1. TaWN2 in Imm2, (100) surface, 4.3 Å film: DFT-r2SCAN mean distance to the nearest neighbour 2.101 Å, distance between the film's outermost nuclei 2.801 Å, shortest distance between two atoms 2.076 Å
2. hexagonal Os in P63/mmc, (10-10) face, t_film = 9.4 Å: DFT-PBEsol mean distance to the nearest neighbour 2.632 Å, distance between the film's outermost nuclei 7.632 Å, shortest distance between two atoms 2.613 Å
3. ScGaN2 in P3m1, (11-20) surface, 6.7 Å film: DFT-PBEsol mean distance to the nearest neighbour 1.927 Å, distance between the film's outermost nuclei 5.235 Å, shortest distance between two atoms 1.859 Å
4. tetragonal Cu2 Pb1 S4 Zn1 in I-4, (100) face, t_film = 5.5 Å: DFT-PBE mean distance to the nearest neighbour 2.294 Å, distance between the film's outermost nuclei 4.987 Å, shortest distance between two atoms 2.163 Å
5. CrTiCN in P4/mmm, (110) surface, 8.3 Å film: DFT (LDA) (remark: doubtful) mean distance to the nearest neighbour 1.967 Å, distance between the film's outermost nuclei 6.293 Å, shortest distance between two atoms 1.880 Å
6. rhombohedral Ni4 Pd1 in R-3m, (10-11) face, t_film = 8.8 Å: DFT-PBEsol mean distance to the nearest neighbour 2.404 Å, distance between the film's outermost nuclei 7.731 Å, shortest distance between two atoms 2.347 Å
7. anatase TiO2, (110) face, t_film = 5.3 Å: DFT (LDA) mean distance to the nearest neighbour 1.803 Å, distance between the film's outermost nuclei 4.317 Å, shortest distance between two atoms 1.778 Å
8. orthorhombic O5 Ta2 in Cmmm, (010) face, t_film = 6.6 Å: DFT-PBE mean distance to the nearest neighbour 1.939 Å, distance between the film's outermost nuclei 4.552 Å, shortest distance between two atoms 1.892 Å
9. RuCoNiAl in F-43m, (110) surface, 4.1 Å film: DFT-PBEsol mean distance to the nearest neighbour 2.430 Å, distance between the film's outermost nuclei 2.537 Å, shortest distance between two atoms 2.395 Å
10. β-AlGaO3 in C2/m, (100) face, t_film = 17.7 Å: DFT-PBE mean distance to the nearest neighbour 1.863 Å, distance between the film's outermost nuclei 15.85 Å, shortest distance between two atoms 1.821 Å
11. rhombohedral As1 Cl1 Cu1 Sc1 in R3m, 2D sheet, number of layers: 3: PBE+D3(BJ) mean distance to the nearest neighbour 2.460 Å, height between the outermost atoms 17.94 Å, mean spacing of the layers 6.984 Å
12. Fe2SeTe in Pmmn, (100) surface, 7.8 Å film: DFT-PBEsol mean distance to the nearest neighbour 2.391 Å, distance between the film's outermost nuclei 8.084 Å, shortest distance between two atoms 2.319 Å
13. 1T-TaSe2, 2D sheet, 1 monolayer: PBE+D3(BJ) mean distance to the nearest neighbour 2.599 Å, height between the outermost atoms 3.334 Å, lattice constant a 3.454 Å
14. orthorhombic Co2P, (001) face, t_film = 9.8 Å: DFT-PBEsol mean distance to the nearest neighbour 2.167 Å, distance between the film's outermost nuclei 8.297 Å, shortest distance between two atoms 2.121 Å
15. δ′-NbN in P63/mmc, (10-10) face, t_film = 7.7 Å: DFT-PBEsol mean distance to the nearest neighbour 2.139 Å, distance between the film's outermost nuclei 6.410 Å, shortest distance between two atoms 2.112 Å
16. Pd2TeS3, sheet: DFT-PBE mean distance to the nearest neighbour 2.298 Å, height between the outermost atoms 1.703 Å, lattice constant a 5.605 Å, lattice constant b 5.750 Å, mean distance from S to its 3 nearest neighbours 2.320 Å
17. trigonal Au1 Bi1 Cu1 Sn1 in P3m1, (11-20) face, t_film = 8.7 Å: DFT-r2SCAN mean distance to the nearest neighbour 2.666 Å, distance between the film's outermost nuclei 6.742 Å, shortest distance between two atoms 2.622 Å
18. rhombohedral ordered PbSe0.5Te0.5 in R-3m, (11-20) face, t_film = 8.9 Å: DFT-PBEsol mean distance to the nearest neighbour 2.899 Å, distance between the film's outermost nuclei 6.900 Å, shortest distance between two atoms 2.852 Å
19. marshite (CuI), (110) face, t_film = 18.9 Å: DFT-PBEsol mean distance to the nearest neighbour 2.560 Å, distance between the film's outermost nuclei 17.22 Å, shortest distance between two atoms 2.519 Å
20. hexagonal Ir1 Ru1 in P-6m2, (11-20) face, t_film = 9.5 Å: DFT-PBEsol mean distance to the nearest neighbour 2.587 Å, distance between the film's outermost nuclei 7.878 Å, shortest distance between two atoms 2.562 Å
21. ilmenite NaSbO3 in R-3, (11-20) face, t_film = 8.0 Å: DFT-r2SCAN mean distance to the nearest neighbour 2.013 Å, distance between the film's outermost nuclei 7.581 Å, shortest distance between two atoms 1.849 Å
22. C49 HfSi2 in Cmcm, (001) surface, 9.1 Å film: DFT-PBE mean distance to the nearest neighbour 2.535 Å, distance between the film's outermost nuclei 7.593 Å, shortest distance between two atoms 2.376 Å
23. rhombohedral Bi2 S1 Se1 Te1 in R3m, 2D sheet, number of layers: 2: PBE+D3(BJ) mean distance to the nearest neighbour 2.940 Å, height between the outermost atoms 16.57 Å, mean spacing of the layers 9.625 Å
24. thortveitite-type Mg2As2O7, (110) face, t_film = 10.2 Å: DFT-PBEsol mean distance to the nearest neighbour 1.751 Å, distance between the film's outermost nuclei 9.493 Å, shortest distance between two atoms 1.674 Å
25. monoclinic ordered Ga0.6Al0.4As0.2Sb0.8 in Cm, (010) face, t_film = 6.4 Å: DFT-PBEsol mean distance to the nearest neighbour 2.575 Å, distance between the film's outermost nuclei 4.933 Å, shortest distance between two atoms 2.439 Å
26. Sn2Ge3S2Te3 in Cm, (010) surface, 8.3 Å film: DFT-PBEsol mean distance to the nearest neighbour 2.665 Å, distance between the film's outermost nuclei 6.569 Å, shortest distance between two atoms 2.444 Å
27. monoclinic Ni2 Pt1 in P2/m, (001) face, t_film = 12.5 Å: DFT-PBEsol mean distance to the nearest neighbour 2.500 Å, distance between the film's outermost nuclei 10.38 Å, shortest distance between two atoms 2.474 Å
28. cubic TaC, (001) face, t_film = 8.9 Å: DFT-PBEsol mean distance to the nearest neighbour 2.127 Å, distance between the film's outermost nuclei 6.766 Å, shortest distance between two atoms 2.040 Å
29. Re2CrMoO12, sheet: DFT-PBE mean distance to the nearest neighbour 1.784 Å, height between the outermost atoms 6.246 Å, lattice constant a 7.476 Å, lattice constant b 7.492 Å, mean distance from Mo to its nearest neighbour 1.676 Å, mean distance from Cr to its nearest neighbour 1.555 Å
30. alpha-Fe, (110) face, t_film = 9.8 Å: DFT-PBEsol mean distance to the nearest neighbour 2.406 Å, distance between the film's outermost nuclei 7.859 Å, shortest distance between two atoms 2.405 Å
31. tetragonal Cu1 Pt1 in P4mm, (110) face, t_film = 7.7 Å: DFT (LDA) mean distance to the nearest neighbour 2.511 Å, distance between the film's outermost nuclei 5.733 Å, shortest distance between two atoms 2.412 Å
32. monoclinic Pd1 Pt1 Te4 in P21/c, (010) face, t_film = 9.9 Å: DFT-PBEsol mean distance to the nearest neighbour 2.682 Å, distance between the film's outermost nuclei 8.390 Å, shortest distance between two atoms 2.657 Å